Computed values

Compound, Symmetry, Functional, D(E) averaged from about 0.4 eV below to about 0.4 eV above EF [states/eV per atom]
CaLa5Au6, No. 12, PBEsol, 0.848
Pd5Sn7, No. 107, HSE06, 0.301